DFT results

Crystal  Space group  System  Functional  Remark  V/N [A^3/atom]
hafnium zirconium titanium oxide HfZr2TiO8  I-42m, #121  under uniaxial strain of +0.8% in the [001] direction  DFT (PBE)  -  11.3
Hf3VCN3  I4mm, #107  (001)-plane biaxial strain: -0.5%  DFT (PBE)  doubtful  11.2